Computed values

r2SCAN meta-GGA run on metallic rhodium (Rh) (Fm-3m, #225), decohesion at a (111) layer of calcium atoms substituting for rhodium, 4.0 Ca atoms/nm² (1 per 4 primitive surface cells), charge-neutral supercell, cleaved between atomic layers 2.19 Å apart (remark: r2SCAN probably overstates the clean faces' magnetism) finished: decohesion energy without relaxation at a separation of 2.2 Å beyond the equilibrium interplanar spacing = 3.729 J/m^2, decohesion energy for complete rigid separation = 4.077 J/m^2